First-principles data

Crystal, Case, Method, Remark, Result
hydroxylated wurtzite ZnO(0001) (5.6 bridging OH/nm²), "reaction Hf(NEtMe)4 → Hf(NEtMe)3* + NEtMe* (with further changes of bonds; Hf(NEtMe)4 = tetrakis(ethylmethylamido)hafnium), 1.08 nm² surface unit cell, gas-phase pressure of 10 Pa", transition-state theory on rev-vdW-DF2//r2SCAN+rVV10, this method missed its lab check on sticking probabilities; crowded by its periodic images; includes a rearrangement of the surface; other bonds change too; the polar slab has an unscreened field, "log10 of the site-normalised net rate (s⁻¹) at 150 °C, parallel reactions not considered 4.1; log10 of the site-normalised net rate (s⁻¹) at 250 °C, parallel reactions not considered 4.0; log10 of the site-normalised net rate (s⁻¹) at 350 °C, parallel reactions not considered 4.0; log10 of the site-normalised net rate (s⁻¹) at 450 °C, parallel reactions not considered 1.9"
monoclinic HfO2(001) after amination to coverages of 3.8 nm⁻² bridging NH2 and 3.8 nm⁻² bridging OH, "reaction Mo(CO)6 → MoC6O6* (in which its C bonds to the surface's O), 1.06 nm² surface unit cell, gas-phase pressure of 10 Pa", transition-state theory on rev-vdW-DF2//r2SCAN+rVV10, this method missed its lab check on sticking probabilities; the slab has a lower form; with estimated vibrations, "log k (base 10, k in s⁻¹) for the surface reaction from the adsorbed state at 250 °C 5.8"
amorphous SiO2 with 4.1 OH per nm², "reaction O-H* + RuCpEt(CO)2 → O-RuEt(CO)2* + CpH (RuCpEt(CO)2 = dicarbonyl(cyclopentadienyl)(ethyl)ruthenium) at a full inhibitor layer of acetic acid (bound by AcOH + OH* → C2H3O2* + H2O; 3.4 per nm²), less one molecule per cell,, 1.45 nm² cell", r2SCAN+rVV10, one patch of a glass that a learned potential made; the slab has a lower form, "interatomic distance between the reacting hydrogen and carbon atoms at the transition state 1.46 Å; interatomic distance between the reacting ruthenium and oxygen atoms at the transition state 2.20 Å; interatomic distance between the reacting oxygen and hydrogen atoms at the transition state 1.18 Å; reacting Ru-C distance at the transition state, shortest of 5 2.50 Å; longest of 5 reacting Ru–C distances in the TS geometry 3.78 Å"
clean W(110), "reaction [C5H7O2]* + WF6 → F* + [C5H7O2]WF5* at a full inhibitor layer of acetylacetone (enol) (bound by Hacac → C5H7O2* + ½ H2; 2.7 per nm²), 1.48 nm² surface unit cell", rev-vdW-DF2//r2SCAN+rVV10, "not checked against measurements; the adsorbed precursor is ionized, so this holds only at about one per cell", ΔE‡ (from the adsorbed state) 1.67 eV
pristine (100) surface of TiN, "reaction Mo(cht)(CO)3 → Mo(cht)(CO)2* + CO* (Mo(cht)(CO)3 = tricarbonyl(cycloheptatriene)molybdenum) at a full inhibitor layer of 3-hexyne (bound by hexyne → C6H9* + ½ H2; 2.8 per nm²), 1.78 nm² surface unit cell", optB88-vdW//r2SCAN+rVV10, "not checked against measurements; from a constrained structure, not a true saddle", "transition-state energy relative to the separated reactants 1.24 eV; ΔE‡ (from the adsorbed state) 2.02 eV; transition-state energy difference between the inhibited and uninhibited surfaces (inhibited − uninhibited, each at its best site) 2.08 eV"
amorphous Al2O3 with 7.2 OH per nm², "reaction Si2H6 → SiH2(SiH3)* + H* (with one of the surface's OH pulled off it and onto the Si, so that the unit has no bond to the surface), 1.11 nm² cell, gas at 10 Pa", transition-state theory on HSE06-D3(BJ)//r2SCAN+rVV10, "r2SCAN+rVV10 missed its lab check on sticking probabilities; a lower path may exist; a product has no bond to the surface, and might desorb; includes a surface proton's move; one patch of a glass that a learned potential made; the product can fall back, so it assumes a further step that takes 1 s; the saddle may be that of another motion; the slab has a lower form; with estimated vibrations", "log10 of the site-normalised net rate (s⁻¹) at 150 °C, parallel reactions not considered -9.4; log10 of the site-normalised net rate (s⁻¹) at 250 °C, parallel reactions not considered -10.2; log10 of the site-normalised net rate (s⁻¹) at 350 °C, parallel reactions not considered -10.7; log10 of the site-normalised net rate (s⁻¹) at 450 °C, parallel reactions not considered -11.1"
bare Ru(0001), "reaction Ru(tmm)(CO)3 → Ru(tmm)(CO)3* (between the inhibitors; Ru(tmm)(CO)3 = tricarbonyl(trimethylenemethane)ruthenium) at a full inhibitor layer of (dimethylamino)dimethyl(octyl)silane (bound by SiMe2(nOct)(NMe2) → SiC12H28N* + ½ H2; 1.9 per nm²), 1.57 nm² cell", r2SCAN+rVV10, not checked against measurements, "final-state energy with products adsorbed, relative to reactants at infinite separation -2.93 eV"
"W-terminated WC(0001), bare", "reaction Hf(NEtMe)4 → Hf(NEtMe)3* + NEtMe* (Hf(NEtMe)4 = tetrakis(ethylmethylamido)hafnium), 0.88 nm² surface unit cell", RPBE//r2SCAN+rVV10, "r2SCAN+rVV10 missed its lab check on barriers; a lower, reacted state exists; crowded by its periodic images", ΔE‡ (from the adsorbed state) 0.98 eV
hydroxylated hexagonal La2O3(0001) (10.0 OH/nm²), "HfCl4 adsorbed on a full inhibitor layer of butanethiol (bound by BuSH + OH* → C4H9S* + H2O; 5.8 per nm²), 1.20 nm² surface unit cell, gas-phase pressure of 10 Pa", transition-state theory on rev-vdW-DF2//r2SCAN+rVV10, "not checked against measurements; the slab has a lower form; the surface has many forms, and lower ones may exist; with estimated vibrations", "log10 θ_mol,eq (fractional, non-reactive) at 250 °C -10.5"
"amorphous TiO2 with 4.1 OH per nm², carrying the product of O-H* + Ru(chd)(CO)3 → O-Ru(CO)3(chd·H)*", "reaction Ru(CO)3(chd·H)* + H2 → RuH(CO)3* + chd·H2, 1.46 nm² surface unit cell", rev-vdW-DF2//r2SCAN+rVV10, not checked against measurements; one patch of a glass that a learned potential made, "ΔE‡ (from the adsorbed state) 1.15 eV; transition-state energy relative to the separated reactants 1.05 eV; final-state energy with products adsorbed, relative to reactants at infinite separation 0.32 eV; reaction energy between isolated reactants and isolated products 0.98 eV; energy of the separated products relative to the separated reactants, with surface annealing 0.33 eV; desorption energy of the gaseous by-product 0.66 eV"
clean Cu(110), "bis(ethylcyclopentadienyl)ruthenium adsorbed, 1.08 nm² surface unit cell", transition-state theory on rev-vdW-DF2//r2SCAN+rVV10, this method missed its lab check on desorption; crowded by its periodic images, Arrhenius desorption activation energy of the intact molecule at 250 °C 0.88 eV; common logarithm of k_des in s⁻¹ for the molecularly adsorbed species leaving intact at 150 °C 6.6; common logarithm of k_des in s⁻¹ for the molecularly adsorbed species leaving intact at 250 °C 8.6; common logarithm of k_des in s⁻¹ for the molecularly adsorbed species leaving intact at 350 °C 9.9; common logarithm of k_des in s⁻¹ for the molecularly adsorbed species leaving intact at 450 °C 10.9
silicon (100)-(2×1) surface in which every dimer carries one NH2 group and one hydrogen atom (NH2 always on the same side of the row), "reaction Si-H* + MoO2Cl2 → Si-(MoO2Cl2·H)*, 1.18 nm² surface unit cell, gas-phase pressure of 10 Pa", transition-state theory on optB88-vdW//r2SCAN+rVV10, "r2SCAN+rVV10 missed its lab check on sticking probabilities; an approximate top, which may be no true saddle", "log k (base 10, k in s⁻¹) for the surface reaction from the adsorbed state at 250 °C 4.8"
"Ge(100)-(2×1), with one H on each dimer atom", "AsH3 adsorbed, 1.28 nm² cell", rev-vdW-DF2//r2SCAN+rVV10, not checked against measurements, E_ads of the molecule (negative = bound) -0.19 eV
"bare NiSi(010), in the setting Pnma, whose b is the shortest axis", "reaction MoCl5 → MoCl4* + Cl* at a full inhibitor layer of butanethiol (bound by BuSH → C4H9S* + H*; 4.4 per nm²), 1.13 nm² cell, gas at 10 Pa", transition-state theory on r2SCAN+rVV10, "not checked against measurements; each molecule is taken to wait as the bound ion; the adsorbed precursor is ionized, so this holds only at about one per cell; the slab has a lower form; with estimated vibrations", "log10 of the forward prefactor in s⁻¹ at 400 °C, with the adsorbed state as the initial state 12.5; log k (base 10, k in s⁻¹) for the surface reaction from the adsorbed state at 400 °C 0.5"
clean Mo(110), "dimethylbis(methylcyclopentadienyl)hafnium adsorbed, 1.12 nm² surface unit cell, gas-phase pressure of 10 Pa", transition-state theory on rev-vdW-DF2//r2SCAN+rVV10, this method missed its lab check on desorption; the adsorbed molecule has a nearly broken bond, "log10 θ_mol,eq (fractional, non-reactive) at 250 °C 0.0"
pristine Si–Co–Si trilayer-terminated CoSi2(111), "reaction Hf(NMe2)4 → Hf(NMe2)3* + NMe2* (Hf(NMe2)4 = tetrakis(dimethylamido)hafnium) at a full inhibitor layer of aniline (bound by aniline → C6H6N* + H*; 3.6 per nm²), 1.10 nm² surface unit cell, gas-phase pressure of 10 Pa", transition-state theory on r2SCAN+rVV10, "not checked against measurements; a surface atom is drawn up, over an unknown barrier; from a constrained structure, not a true saddle; with estimated vibrations", "Arrhenius activation energy of the reaction from the adsorbed state at 250 °C 3.43 eV; log10 of the forward prefactor in s⁻¹ at 250 °C, with the adsorbed state as the initial state 7.4; log k (base 10, k in s⁻¹) for the surface reaction from the adsorbed state at 250 °C -25.6; decadic logarithm of the reaction probability per incident molecule at 250 °C -38.5"
"amorphous MoO3 surface bearing 4.1 OH groups per square nanometer, a model of the native oxide on Mo metal", "reaction Mo(MeCp)(CO)2(NO) → Mo(MeCp)(CO)(NO)* + CO (Mo(MeCp)(CO)2(NO) = dicarbonyl(methylcyclopentadienyl)(nitrosyl)molybdenum), 1.46 nm² surface unit cell", rev-vdW-DF2//r2SCAN+rVV10, "r2SCAN+rVV10 missed its lab check on barriers; from a constrained structure, not a true saddle; one patch of a glass that a learned potential made", ΔE‡ (from the adsorbed state) 0.57 eV; transition-state energy relative to the separated reactants -0.37 eV
"bare cubic TaN(100), distorted versus amorphous SiO2 with 4.1 OH per nm²", "initial uptake of pentakis(dimethylamido)tantalum with no inhibitor, precursor partial pressure 10 Pa", transition-state theory on r2SCAN+rVV10 (no better than guessing on published processes), "this method missed its lab check on sticking probabilities; first steps on ideal surfaces, not a film's selectivity; one patch of a glass that a learned potential made; the slab has a lower form; this approach missed its lab check on selectivity; uptake on TaN(100) may be too high", "log₁₀ of the uptake selectivity ratio, TaN(100) over SiO2, at 150 °C 0.0; log₁₀ of the uptake selectivity ratio, TaN(100) over SiO2, at 250 °C 0.0; log₁₀ of the uptake selectivity ratio, TaN(100) over SiO2, at 350 °C 0.0"
m-ZrO2(-111) hydroxylated with 4.5 bridging OH nm⁻², "reaction Zr(NMe2)4 → Zr(NMe2)4* (between the inhibitors; Zr(NMe2)4 = tetrakis(dimethylamido)zirconium) at a full inhibitor layer of butanethiol (bound by BuSH + OH* → C4H9S* + H2O; 3.0 per nm²), less one molecule per cell,, 1.33 nm² surface unit cell, gas-phase pressure of 10 Pa", transition-state theory on ωB97M-V//r2SCAN+rVV10, "not checked against measurements; a lower path may exist; from a constrained structure, not a true saddle; the top may be a constrained point on the way into the layer; with estimated vibrations", "log k (base 10, k in s⁻¹) for the surface reaction from the adsorbed state at 250 °C 5.4"
"disordered RuO2 layer on Ru(0001), with 3.8 OH per nm² (a model of ruthenium's native oxide)", "bis(ethylcyclopentadienyl)ruthenium adsorbed on a full inhibitor layer of acetylacetone (enol) (bound by Hacac + OH* → C5H7O2* + H2O; 2.5 per nm²), less one molecule per cell,, 1.57 nm² surface unit cell", r2SCAN+rVV10, one patch of a glass that a learned potential made, shortest distance from the molecule's H to the surface's Ru 2.94 Å; z-position of the precursor Ru relative to the top heavy atom of the undisturbed layer -0.6 Å; net Bader charge on the adsorbed molecule 0.04 e
distorted bare cubic TaN(100) surface, "reaction HfCp(NMe2)3 → Hf(C5H5)(NMe2)2* + NMe2* (HfCp(NMe2)3 = (cyclopentadienyl)tris(dimethylamido)hafnium), 1.54 nm² surface unit cell", RPBE//r2SCAN+rVV10, r2SCAN+rVV10 missed its lab check on barriers; a structure isn't fully relaxed; its electronic state is in doubt; the ideal slab's distortion is peculiar to this cell, transition-state energy relative to the separated reactants 0.77 eV
"Si0.5Ge0.5(100) with OH on the Si end and H on the Ge end of each dimer, placed on alternate sides of the row", "reaction O-H* + HfCl4 → O-HfCl3* + HCl at a full inhibitor layer of (dimethylamino)trimethylsilane (bound by SiMe3(NMe2) + H* → SiC3H9* + C2H7N; 3.3 per nm²), less one molecule per cell,, 1.22 nm² surface unit cell, gas-phase pressure of 10 Pa", transition-state theory on ωB97M-V//r2SCAN+rVV10, not checked against measurements; one random arrangement of the alloy; with estimated vibrations, "log10 of the site-normalised net rate (s⁻¹) at 150 °C, parallel reactions not considered 1.6; log10 of the site-normalised net rate (s⁻¹) at 250 °C, parallel reactions not considered 2.8; log10 of the site-normalised net rate (s⁻¹) at 350 °C, parallel reactions not considered 2.3"
"AlN(0001), with NH2 on three in four of the top Al atoms and NH3 on the rest, carrying the product of N-H* + Ru(acac)2(CO)2 → N-Ru(acac)(CO)2* + Hacac", "reaction Ru(acac)(CO)2* + H2 → RuH(CO)2* + Hacac, 1.00 nm² cell, gas at 10 Pa", transition-state theory on r2SCAN+rVV10, not checked against measurements; the polar slab has an unscreened field; the precursor's own reaction is doubtful, −kB d ln k_des/d(1/T) of the gaseous product at 250 °C 0.75 eV; log10 A (s⁻¹) for desorption of the gaseous product at 250 °C 16.8; log10 k_des (k_des in s⁻¹) for the gaseous product at 250 °C 9.6
amorphous WO3 with 4.1 OH/nm² (model of the native oxide on W), "reaction C5H13O2Si* + H2O → C5H14O3Si + H* at a full inhibitor layer of trimethoxy(propyl)silane (bound by Si(nPr)(OMe)3 + H* → SiC5H13O2* + CH4O; 2.0 per nm²), 1.46 nm² surface unit cell, gas-phase pressure of 10 Pa", transition-state theory on r2SCAN+rVV10, this method missed its lab check on layers' densities and losses; one patch of a glass that a learned potential made, "Arrhenius activation energy of the reaction from the adsorbed state at 250 °C 0.88 eV; log10 of the forward prefactor in s⁻¹ at 250 °C, with the adsorbed state as the initial state 10.6; log k (base 10, k in s⁻¹) for the surface reaction from the adsorbed state at 250 °C 2.1; base-10 logarithm of the reverse rate coefficient in s⁻¹ at 250 °C 3.2; −kB d ln k_des/d(1/T) of the gaseous product at 250 °C 1.07 eV; log10 A (s⁻¹) for desorption of the gaseous product at 250 °C 19.4"